We ran LDA (VWN) on orthorhombic HfTaTiN3 (Imm2) and found that its electronic density of states near the Fermi level (within about 0.2 eV) is 0.375 states/eV per atom.
We ran DFT-LDA on tetragonal Mg2CdZnS4 (I-42m) ((001) plane strained biaxially by -1.2%) and found that its volume is 21.7 A^3/atom.
When tetragonal In2AsSb (P-4m2) is calculated with PBE+D3(BJ) (remark: without LO-TO splitting), the highest-frequency Γ mode without LO–TO splitting is 198 1/cm.
We ran DFT (PBE) on Ti4InAlO2 (P-6m2) (-1.6% biaxial strain in the (10-10) plane) and found that its lattice parameter c is 13.98 Å, its mass per unit volume is 5.604 g/cm³, its average distance from each atom to its closest neighbor is 2.297 Å, its smallest first-neighbour distance of indium is 2.925 Å, its maximum distance from In to its first-shell neighbors is 3.013 Å and its (10-10) out-of-plane strain is 1.488 %.